Calculated properties

At the r2SCAN with the gap of HSE06, with independent particles level, Ag1 Na2 P1 S4 (I-4, tetragonal) shows a film's extinction coefficient k at 193 nm of 1.39 and a film's refractive index n at 193 nm of 2.31.
At the r2SCAN with the gap of HSE06, with independent particles level, Ge2 Hf1 N4 (P-3m1, trigonal) shows a film's extinction coefficient k at 193 nm of 0.84 and a film's refractive index n at 193 nm of 2.63.
At the r2SCAN, with independent particles level, Fe1 P1 Pd1 (P4/nmm, tetragonal) shows a film's extinction coefficient k at 193 nm of 1.60 and a film's refractive index n at 193 nm of 1.88.
According to r2SCAN, with independent particles, Ge2 Os2 Y1 (I4/mmm, tetragonal) has a film's extinction coefficient k at 193 nm of 1.97, a film's refractive index n at 193 nm of 2.30 and a thickness for an optical density of 3 at 193 nm of 53 nm.
According to r2SCAN, with independent particles, Ge1 W3 (Pm-3n, cubic) has a film's extinction coefficient k at 193 nm of 2.67, a film's refractive index n at 193 nm of 1.99 and a thickness for an optical density of 3 at 193 nm of 39 nm.
At the r2SCAN, with independent particles level, Sn1 Tb1 Zn1 (P63/mmc, hexagonal) shows a film's extinction coefficient k at 193 nm of 2.35, a film's refractive index n at 193 nm of 1.05 and a thickness for an optical density of 3 at 193 nm of 47 nm.
At the r2SCAN, with independent particles level, trinickel phosphide (P-3c1, trigonal) shows a film's extinction coefficient k at 193 nm of 1.47 and a film's refractive index n at 193 nm of 2.02.
According to r2SCAN, with independent particles, Fe5TiO8 (R-3m) has a film's extinction coefficient k at 193 nm of 1.14 and a film's refractive index n at 193 nm of 1.97.
At the r2SCAN+rVV10 with the gap of HSE06, with independent particles level, Cl1 F1 O2 Sb2 (Pc, monoclinic) shows a film's extinction coefficient k at 193 nm of 1.27 and a film's refractive index n at 193 nm of 2.29.
According to r2SCAN, with independent particles, Au1 Bi2 Hf5 (Pnma, orthorhombic) has a film's extinction coefficient k at 193 nm of 2.36, a film's refractive index n at 193 nm of 1.75 and a thickness for an optical density of 3 at 193 nm of 45 nm.
At the r2SCAN with the gap of HSE06, with independent particles level, manganese monotelluride (F-43m, cubic) shows a film's extinction coefficient k at 193 nm of 1.39 and a film's refractive index n at 193 nm of 2.44.
According to r2SCAN+U with the gap of HSE06, with independent particles, nickel(II) metavanadate (C2/m, monoclinic) has a film's extinction coefficient k at 193 nm of 1.18 and a film's refractive index n at 193 nm of 2.21.
At the r2SCAN with the gap of HSE06, with independent particles level, LiGaS2 (I-42d) shows a film's extinction coefficient k at 193 nm of 1.24 and a film's refractive index n at 193 nm of 2.86.
According to r2SCAN, with independent particles, La2Pd11Ga3Th4O10 (I4/mmm) has a film's extinction coefficient k at 193 nm of 1.11 and a film's refractive index n at 193 nm of 2.19.
At the r2SCAN, with independent particles level, Ir1 Rh1 W2 (Pmm2, orthorhombic) shows a film's extinction coefficient k at 193 nm of 2.89, a film's refractive index n at 193 nm of 1.45 and a thickness for an optical density of 3 at 193 nm of 37 nm.
At the r2SCAN with the gap of HSE06, with independent particles level, Br2 Ca2 Te1 (P-3m1, trigonal) shows a film's extinction coefficient k at 193 nm of 1.06 and a film's refractive index n at 193 nm of 2.48.
At the r2SCAN, with independent particles level, B4 In1 Sn1 Ta4 (P-6m2, hexagonal) shows a film's extinction coefficient k at 193 nm of 2.35, a film's refractive index n at 193 nm of 1.86 and a thickness for an optical density of 3 at 193 nm of 45 nm.
At the r2SCAN, with independent particles level, WReB (P4/mbm) shows a film's extinction coefficient k at 193 nm of 2.38, a film's refractive index n at 193 nm of 2.17 and a thickness for an optical density of 3 at 193 nm of 44 nm.
According to r2SCAN with the gap of HSE06, with independent particles, Sr2LuTaS6 (P21/c) has a film's extinction coefficient k at 193 nm of 1.36 and a film's refractive index n at 193 nm of 2.36.
According to r2SCAN with the gap of HSE06, with independent particles, CaGa2N2 (R-3m) has a film's extinction coefficient k at 193 nm of 1.68 and a film's refractive index n at 193 nm of 2.66.
According to r2SCAN+rVV10 with the gap of HSE06, with independent particles, BaBi2O4 (P-1) has a film's extinction coefficient k at 193 nm of 1.26 and a film's refractive index n at 193 nm of 2.25.
At the r2SCAN, with independent particles level, Al3 Ge2 Ir1 Re2 (P4mm, tetragonal) shows a film's extinction coefficient k at 193 nm of 2.92, a film's refractive index n at 193 nm of 2.57 and a thickness for an optical density of 3 at 193 nm of 35 nm.
At the r2SCAN, with independent particles level, Ag4 Ca1 Mg8 (I4/mmm, tetragonal) shows a film's extinction coefficient k at 193 nm of 1.38 and a film's refractive index n at 193 nm of 0.48.
At the r2SCAN, with independent particles level, B1 Be1 Mn2 (Amm2, orthorhombic) shows a film's extinction coefficient k at 193 nm of 2.04, a film's refractive index n at 193 nm of 1.81 and a thickness for an optical density of 3 at 193 nm of 52 nm.
According to r2SCAN, with independent particles, Al1 Ga4 Mn2 Ni8 Si1 (R-3m, rhombohedral) has a film's extinction coefficient k at 193 nm of 2.18, a film's refractive index n at 193 nm of 2.14 and a thickness for an optical density of 3 at 193 nm of 48 nm.
According to r2SCAN, with independent particles, Hf4 Ir1 Pt3 Sn4 (P-43m, cubic) has a film's extinction coefficient k at 193 nm of 2.54, a film's refractive index n at 193 nm of 1.96 and a thickness for an optical density of 3 at 193 nm of 41 nm.
According to r2SCAN with the gap of HSE06, with independent particles, CdIn7Ga2ON9 (Pmc21) has a film's extinction coefficient k at 193 nm of 1.18 and a film's refractive index n at 193 nm of 2.24.
At the r2SCAN+rVV10 with the gap of HSE06, with independent particles level, Bi5 Ge3 O30 Pd2 Sb5 (P312, trigonal) shows a film's extinction coefficient k at 193 nm of 1.19 and a film's refractive index n at 193 nm of 2.24.
At the r2SCAN, with independent particles level, Mg3 N5 Nb2 (C2/m, monoclinic) shows a film's extinction coefficient k at 193 nm of 1.28 and a film's refractive index n at 193 nm of 2.38.
At the r2SCAN with the gap of HSE06, with independent particles level, Br1 Cl3 O2 Pd4 (Imm2, orthorhombic) shows a film's extinction coefficient k at 193 nm of 1.15 and a film's refractive index n at 193 nm of 2.16.
At the r2SCAN, with independent particles level, Al3 Mn1 Ru1 (P3m1, trigonal) shows a film's extinction coefficient k at 193 nm of 2.33, a film's refractive index n at 193 nm of 1.78 and a thickness for an optical density of 3 at 193 nm of 46 nm.
According to r2SCAN with the gap of HSE06, with independent particles, Ag2 Nb1 O6 Sb1 (R-3, rhombohedral) has a film's extinction coefficient k at 193 nm of 1.22 and a film's refractive index n at 193 nm of 2.48.